DFT results

With PBE0-D3(BJ)//ωB97X-D3(BJ), we obtain for the gas-phase dissociative electron attachment e⁻ + SiMe2(NEtMe) → SiMe2⁻ + NEtMe (remark: not checked against measurements) a thermochemical onset at 0 K of 2.39 eV.
Calculations on electron-impact cracking of SbFBr gas to SbBr⁺ + F + 2e⁻ with r2SCAN-D4//ωB97X-D3(BJ) (remark: not checked against measurements) yield a thermochemical onset at 0 K of 12.65 eV.
Calculations on the GeH₃⁺ + GeH₃ + 2e⁻ channel in electron ionization of gaseous Ge₂H₆ with r2SCAN-D4//ωB97X-D3(BJ) (remark: not checked against measurements) yield a thermochemical onset at 0 K of 10.99 eV.
Calculations on the electron-induced cleavage of a free GaCl₃(OH₂) molecule into neutral GaCl₃, the H₂O⁺ fragment ion and 2 outgoing electrons with B2GP-PLYP-D3(BJ)//ωB97X-D3(BJ) (remark: not checked against measurements) yield a thermochemical onset at 0 K of 13.28 eV.
With PBE0-D3(BJ)//ωB97X-D3(BJ), we obtain for the gas-phase dissociative ionization e⁻ + FeBr2(CO)2 → FeBr2(CO) + CO⁺ + 2 e⁻ (remark: not checked against measurements) a thermochemical onset at 0 K of 14.62 eV.
With r2SCAN-D4//ωB97X-D3(BJ), we obtain for the gas-phase ion-pair formation e⁻ + CuCp(OH2) → Cu(OH2)⁺ + Cp⁻ + e⁻ (remark: not checked against measurements) a thermochemical onset at 0 K of 7.82 eV.
With CCSD(T)//ωB97X-D3(BJ), we obtain for electron-impact cracking of IrH(CO) gas to Ir(CO)⁺ + H + 2e⁻ (remark: not checked against measurements; includes a large, rough spin-orbit shift) a thermochemical onset at 0 K of 11.49 eV.
With B2GP-PLYP-D3(BJ)//ωB97X-D3(BJ), we obtain for the gas-phase dissociative ionization e⁻ + SnH3(SiMe3) → SnH2(SiMe3)⁺ + H + 2 e⁻ (remark: not checked against measurements) a thermochemical onset at 0 K of 9.62 eV.
Calculations on the gas-phase dissociative ionization e⁻ + Ir(EtCp)(C2H4) → Ir(C2H4)⁺ + EtCp + 2 e⁻ with ωB97M-V//ωB97X-D3(BJ) (remark: not checked against measurements) yield a thermochemical onset at 0 K of 11.39 eV.
Calculations on electron-attachment-induced CO loss from gas-phase SnCl₂(CO) giving SnCl₂⁻ with ωB97M-V//ωB97X-D3(BJ) (remark: not checked against measurements) yield a thermochemical onset at 0 K of -1.42 eV.
With PBE0-D3(BJ)//ωB97X-D3(BJ), we obtain for the gas-phase dissociative ionization e⁻ + GeHFCl → GeHF + Cl⁺ + 2 e⁻ (remark: not checked against measurements) a thermochemical onset at 0 K of 15.65 eV.
With CCSD(T)//ωB97X-D3(BJ), we obtain for the process HfFCl(g) + e⁻ → HfCl(g) + F⁺(g) + 2e⁻ (remark: not checked against measurements; spin-contaminated) a thermochemical onset at 0 K of 24.12 eV.
Calculations on the gas-phase dissociative ionization e⁻ + WF3Cl3 → WF3Cl2 + Cl⁺ + 2 e⁻ with PBE0-D3(BJ)//ωB97X-D3(BJ) (remark: not checked against measurements) yield a thermochemical onset at 0 K of 15.66 eV.
With PBE0-D3(BJ)//ωB97X-D3(BJ), we obtain for the gas-phase ion-pair formation e⁻ + GaMe2(NHMe) → GaMe2⁻ + NHMe⁺ (rearranged) + e⁻ (remark: not checked against measurements) a thermochemical onset at 0 K of 8.74 eV.
Calculations on the gas-phase ion-pair formation e⁻ + Hf(NMe2)(OMe) → Hf(NMe2)⁺ + OCH3⁻ + e⁻ with ωB97M-V//ωB97X-D3(BJ) (remark: not checked against measurements) yield a thermochemical onset at 0 K of 9.52 eV.
With PBE0-D3(BJ)//ωB97X-D3(BJ), we obtain for the gas-phase ion-pair dissociation e⁻ + RhOI → RhI⁺ + O⁻ + e⁻ (remark: not checked against measurements; includes a large, rough spin-orbit shift; a ground state's spin is unsure) a thermochemical onset at 0 K of 10.49 eV.
Calculations on dissociative electron attachment to gas-phase (SiF₃)₂O yielding F⁻ and SiF₃OSiF₂ (parent molecule: hexafluorodisiloxane) with B2GP-PLYP-D3(BJ)//ωB97X-D3(BJ) (remark: not checked against measurements) yield a thermochemical onset at 0 K of 3.61 eV.
With r2SCAN-D4//ωB97X-D3(BJ), we obtain for the gas-phase dissociative electron attachment e⁻ + CF3COOH → CF3 + HOCO⁻ (parent molecule: trifluoroacetic acid) (remark: not checked against measurements) a thermochemical onset at 0 K of 2.31 eV.
Calculations on the gas-phase dissociative ionization e⁻ + TeCl(NHMe) → TeCl⁺ + NHMe + 2 e⁻ with CCSD(T)//ωB97X-D3(BJ) (remark: not checked against measurements) yield a thermochemical onset at 0 K of 11.06 eV.
With B2GP-PLYP-D3(BJ)//ωB97X-D3(BJ), we obtain for the gas-phase dissociative electron attachment e⁻ + Rh(thd)(CO)2 → Rh(CO)2 + thd⁻ (thd: 2,2,6,6-tetramethyl-3,5-heptanedionato) (remark: not checked against measurements) a thermochemical onset at 0 K of 1.56 eV.
With PBE0-D3(BJ)//ωB97X-D3(BJ), we obtain for the F-loss channel forming GaFCl⁻ in DEA to gaseous GaF₂Cl (remark: not checked against measurements) a thermochemical onset at 0 K of 2.08 eV.
With CCSD(T)//ωB97X-D3(BJ), we obtain for dissociative electron attachment to gas-phase AsH(CF₃) yielding H⁻ and As(CF₃) (remark: not checked against measurements) a thermochemical onset at 0 K of 2.19 eV.
Calculations on gas-phase dissociative attachment (e + SeO₂(OH)₂ → O + SeO(OH)₂⁻, anion made up of weakly associated fragments) with r2SCAN-D4//ωB97X-D3(BJ) (remark: not checked against measurements) yield a thermochemical onset at 0 K of 0.69 eV.
With CCSD(T)//ωB97X-D3(BJ), we obtain for the gas-phase dissociative ionization e⁻ + MgH(vinyl) → MgH⁺ + C2H3 + 2 e⁻ (remark: not checked against measurements) a thermochemical onset at 0 K of 10.02 eV.
Calculations on the gas-phase ion-pair formation e⁻ + tBu-amd → CH3CNC(CH3)3⁺ + NtBu⁻ + e⁻ (parent molecule: the neutral radical of the N,N'-di-tert-butylacetamidinato ligand) with r2SCAN-D4//ωB97X-D3(BJ) (remark: not checked against measurements) yield a thermochemical onset at 0 K of 8.15 eV.
With PBE0-D3(BJ)//ωB97X-D3(BJ), we obtain for the gas-phase ion-pair formation e⁻ + TaF3(OH) → TaF3⁺ + OH⁻ + e⁻ (remark: not checked against measurements) a thermochemical onset at 0 K of 11.27 eV.
With CCSD(T)//ωB97X-D3(BJ), we obtain for the gas-phase dissociative ionization e⁻ + SiOBr → SiO⁺ + Br + 2 e⁻ (remark: not checked against measurements) a thermochemical onset at 0 K of 12.66 eV.
Calculations on the Cl-loss channel forming MoHCl₂⁻ in DEA to gaseous MoHCl₃ with CCSD(T)//ωB97X-D3(BJ) (remark: not checked against measurements) yield a thermochemical onset at 0 K of 1.39 eV.
Calculations on the gas-phase dissociative electron attachment e⁻ + BMe2(NEt2) → BMe2⁻ + NEt2 with r2SCAN-D4//ωB97X-D3(BJ) (remark: not checked against measurements) yield a thermochemical onset at 0 K of 5.00 eV.
Calculations on the gas-phase dissociative electron attachment e⁻ + GeCl3(Me-amd) → GeCl2(Me-amd)⁻ (rearranged) + Cl (Me-amd: N,N'-dimethylacetamidinato) with B2GP-PLYP-D3(BJ)//ωB97X-D3(BJ) (remark: not checked against measurements) yield a thermochemical onset at 0 K of 0.78 eV.
Calculations on the gas-phase ion-pair dissociation e⁻ + SiH(OH) → Si(OH)⁺ + H⁻ + e⁻ with CCSD(T)//ωB97X-D3(BJ) (remark: not checked against measurements) yield a thermochemical onset at 0 K of 9.06 eV.
With CCSD(T)//ωB97X-D3(BJ), we obtain for the S-loss channel forming MoO₂⁻ in DEA to gaseous MoO₂S (remark: not checked against measurements; some of this molecule's thresholds have a large triples correction) a thermochemical onset at 0 K of 2.20 eV.